Calculated properties

the reaction Hf(NH2)(Cp)* + H* → Hf(NH2)* + CpH* on Hf/N-terminated HfN(100) was studied in harmonic transition-state theory on optB88-vdW//rev-vdW-DF2 (remark: the same calculation in rev-vdW-DF2 missed its lab check on barriers; close to its periodic image, so may depend on the cell's size; only an estimate, as no saddle converged), where its log₁₀(k_−1/s⁻¹), reverse step, per site with θ = 1 for each reacting adsorbate, T = 300 °C equals 11.4.

Within PBEsol on r2SCAN geometries, Os on Al's site in Ni2Al3 (space group P-3m1) (the lowest of the inequivalent sites, rich limits set by the pure elements or spontaneous vacancies, ignoring other compounds) (remark: not checked against measurements) is found to have an Os impurity formation energy in the Ni-rich limit, referenced to bulk Os of 1.38 eV and an Os impurity formation energy in the Al-rich limit, referenced to bulk Os of 2.42 eV.

Re_Dy in C-type dysprosium oxide (on the 8a site with 6 O neighbours at a mean 2.28 Å) was studied in DD-RSH-CAM, where its nearest-neighbor Re-O distance (charge state +4) equals 1.86 Å, its off-centre displacement of the Re atom at charge +4 equals 0.00 Å, its nearest-neighbor Re-O distance (charge state +3) equals 1.92 Å, its off-centre displacement of the Re atom at charge +3 equals 0.00 Å, its nearest-neighbor Re-O distance (charge state +2) equals 1.96 Å and its off-centre displacement of the Re atom at charge +2 equals 0.00 Å.

Within CCSD(T)//ωB97X-D3(BJ), the gas-phase ion-pair formation e⁻ + AsMe2(NHtBu) → AsMe2⁻ + NHtBu⁺ (rearranged) + e⁻ (remark: not checked against measurements) is found to have a thermochemical reaction threshold ΔE(0 K) of 7.10 eV.